Simulation summary

When the Σ25 (430)[001] symmetric tilt grain boundary in fluorite NiSi2 is calculated with RPBE (remark: not checked against measurements; may depend on the cell's size), the GB energy is 0.731 J/m^2.